crystal	case	method	remark	result
amorphous gallium zinc oxide with an atomic Ga:Zn ratio of 1:1	O atom (bonded to 1 Ga and 2 Zn; 2.74 Å from the defect) at an O vacancy holding one H (charge +1; as H on metal; the missing O was bonded to 2 Ga and 1 Zn; nearest metals Ga at 1.5 Å, Ga at 2.1 Å, Zn at 2.3 Å, Ga at 3.3 Å and Ga at 3.4 Å)	DFT (r2SCAN)	such values missed their lab check; a learned potential made the glass	¹⁷O quadrupole coupling constant (C_Q) -2.86 MHz; quadrupolar asymmetry 0.47
amorphous oxide with a metal composition of In:Ga:Zn = 2:1:3	O atom (of a hydroxyl; neighbours Zn at 2.00 Å (which has 4 O), Zn at 2.04 Å (4 O), In at 2.46 Å (6 O); H at 0.995 Å; 1.0 Å from the defect) at interstitial H (charge +1; as a hydroxyl; nearest metals Zn at 2.5 Å, Zn at 2.5 Å, Zn at 2.6 Å, In at 2.7 Å and In at 3.2 Å)	DFT (r2SCAN)	such values missed their lab check; a learned potential made the glass; includes a lasting rearrangement of the glass	¹⁷O quadrupole coupling constant (C_Q) -4.40 MHz; quadrupolar asymmetry 0.18
amorphous oxide with a metal composition of In:Ga:Zn = 3:1:1	O atom (bonded to 4 In; 3.17 Å from the defect) at an O vacancy (charge +2; the missing O was bonded to 2 In and 1 Ga; nearest metals Ga at 2.1 Å, In at 2.2 Å, In at 2.3 Å, In at 3.2 Å and Zn at 3.3 Å)	HSE06 on r²SCAN geometries	such values missed their lab check; a learned potential made the glass; includes a lasting rearrangement of the glass	¹⁷O quadrupole coupling constant (C_Q) 1.61 MHz
amorphous In-Zn oxide (In:Zn = 2:1)	O atom (bonded to 2 In and 1 Zn; to 3 In and 1 Zn without the defect; 1.89 Å from the defect) at an O vacancy (charge +2; the missing O was bonded to 2 In and 1 Zn; nearest metals In at 2.1 Å, Zn at 2.4 Å, In at 3.0 Å, Zn at 3.0 Å and In at 3.2 Å)	DFT (r2SCAN)	such values missed their lab check; a learned potential made the glass; includes a lasting rearrangement of the glass	¹⁷O quadrupole coupling constant (C_Q) 3.40 MHz; quadrupolar asymmetry 0.16
amorphous oxide with a metal composition of In:Ga:Zn = 1:2:1	O atom (bonded to 1 In, 1 Ga and 1 Zn at 1.81 to 2.19 Å), pristine structure from quench run 7	HSE06 on r²SCAN geometries	such values missed their lab check; a learned potential made the glass	¹⁷O quadrupole coupling constant (C_Q) 5.40 MHz
amorphous oxide with a metal composition of In:Ga:Zn = 1:3:6	O atom (bonded to 4 Zn; 3.50 Å from the defect) at an O vacancy (charge +2; the missing O was bonded to 1 Ga and 2 Zn; nearest metals Zn at 1.8 Å, Ga at 2.4 Å, Zn at 2.5 Å, Zn at 2.7 Å and Ga at 2.8 Å)	LAK on r²SCAN geometries	such values missed their lab check; a learned potential made the glass; includes a lasting rearrangement of the glass	¹⁷O quadrupole coupling constant (C_Q) -2.59 MHz
amorphous indium gallium oxide with an atomic In:Ga ratio of 1:2	O atom (bonded to 2 In and 1 Ga at 1.83 to 2.26 Å), pristine structure from quench run 4	HSE06 on r²SCAN geometries	such values missed their lab check; a learned potential made the glass	¹⁷O quadrupole coupling constant (C_Q) 6.64 MHz
amorphous gallium zinc oxide with an atomic Ga:Zn ratio of 1:2	O atom (bonded to 1 Ga and 3 Zn; 3.25 Å from the defect) at interstitial H (charge +1; as a hydroxyl; nearest metals Zn at 2.2 Å, Ga at 2.5 Å, Zn at 2.5 Å, Zn at 2.9 Å and Ga at 3.0 Å)	DFT (r2SCAN)	such values missed their lab check; a learned potential made the glass	¹⁷O quadrupole coupling constant (C_Q) -1.90 MHz; quadrupolar asymmetry 0.89
amorphous In-Ga-Zn oxide (In:Ga:Zn = 3:2:1)	O atom (of a hydroxyl; neighbours Ga at 2.04 Å (which has 5 O), In at 2.19 Å (6 O), In at 2.27 Å (4 O); H at 0.983 Å; 0.98 Å from the defect) at interstitial H (charge -1; as a hydroxyl; nearest metals Ga at 2.5 Å, Ga at 2.6 Å, Ga at 2.6 Å, In at 2.8 Å and In at 2.8 Å)	HSE06 on r²SCAN geometries	such values missed their lab check; a learned potential made the glass; it may ionize in a larger cell; metals trap two of the electrons, and in HSE06 such forms are almost never as stable as charge +1; includes a lasting rearrangement of the glass	¹⁷O quadrupole coupling constant (C_Q) -5.05 MHz; quadrupolar asymmetry 0.37
a-Ga2O3	O atom (neighbours Ga at 1.85 Å (which has 5 O), Ga at 1.92 Å (4 O), Ga at 1.96 Å (4 O); 2.35 Å from the defect) at an O vacancy holding one H (charge -1; as H on metal; the missing O was bonded to 3 Ga; nearest metals Ga at 1.5 Å, Ga at 1.7 Å, Ga at 2.0 Å, Ga at 3.1 Å and Ga at 3.3 Å)	HSE06 on r²SCAN geometries	such values missed their lab check; a learned potential made the glass; metals trap two of the electrons	¹⁷O quadrupole coupling constant (C_Q) 5.75 MHz; quadrupolar asymmetry 0.43
amorphous indium zinc oxide with an atomic In:Zn ratio of 1:1	O atom (bonded to 4 In; 2.85 Å from the defect) at an O vacancy (charge 0; the missing O was bonded to 3 In and 1 Zn; nearest metals Zn at 1.6 Å, In at 2.0 Å, In at 2.0 Å, In at 2.9 Å and In at 3.1 Å)	HSE06 on r²SCAN geometries	such values missed their lab check; a learned potential made the glass	¹⁷O quadrupole coupling constant (C_Q) 1.79 MHz
amorphous indium zinc oxide with an atomic In:Zn ratio of 5:1	O atom (bonded to 3 In and 1 Zn; 3.87 Å from the defect) at interstitial H (charge -1; as H on metal; nearest metals In at 1.8 Å, Zn at 1.9 Å, In at 2.8 Å, Zn at 2.9 Å and In at 2.9 Å)	LAK on r²SCAN geometries	such values missed their lab check; a learned potential made the glass; usually not the lowest form at this charge	¹⁷O quadrupole coupling constant (C_Q) 1.53 MHz
amorphous indium gallium oxide with an atomic In:Ga ratio of 1:5	O atom (bonded to 3 Ga at 1.85 to 1.94 Å), pristine structure from quench run 3	DFT (r2SCAN)	such values missed their lab check; a learned potential made the glass	¹⁷O quadrupole coupling constant (C_Q) 6.15 MHz; quadrupolar asymmetry 0.42
amorphous gallium zinc oxide with an atomic Ga:Zn ratio of 1:5	O atom (bonded to 4 Zn; 3.48 Å from the defect) at interstitial H (charge -1; as a hydroxyl; nearest metals Zn at 2.5 Å, Zn at 2.5 Å, Zn at 2.6 Å, Zn at 2.6 Å and Zn at 2.9 Å)	HSE06 on r²SCAN geometries	such values missed their lab check; a learned potential made the glass; it may ionize in a larger cell; metals trap two of the electrons, and in HSE06 such forms are almost never as stable as charge +1; includes a lasting rearrangement of the glass	¹⁷O quadrupole coupling constant (C_Q) -3.30 MHz
a-InGaZnO4	O atom (bonded to 1 In, 1 Ga and 1 Zn; 2.87 Å from the defect) at an O vacancy holding one H (charge -1; as H on metal; the missing O was bonded to 1 In, 1 Ga and 1 Zn; nearest metals Ga at 1.7 Å, Zn at 1.7 Å, In at 2.4 Å, Ga at 2.6 Å and In at 2.9 Å)	HSE06 on r²SCAN geometries	such values missed their lab check; a learned potential made the glass; it may ionize in a larger cell; metals trap two of the electrons, and in HSE06 such forms are almost never as stable as charge +1	¹⁷O quadrupole coupling constant (C_Q) 4.77 MHz
amorphous indium zinc oxide with an atomic In:Zn ratio of 1:5	O atom (bonded to 2 In and 2 Zn; 3.25 Å from the defect) at an O vacancy with one H 2.2 Å away (charge -1; as H on metal; the missing O was bonded to 4 Zn; the metals nearest to the vacant site are Zn at 1.6 Å, Zn at 1.6 Å, Zn at 1.9 Å, Zn at 2.3 Å and Zn at 3.4 Å)	LAK on r²SCAN geometries	such values missed their lab check; a learned potential made the glass; it may ionize in a larger cell; metals trap two of the electrons, and in HSE06 such forms are almost never as stable as charge +1	¹⁷O quadrupole coupling constant (C_Q) 2.65 MHz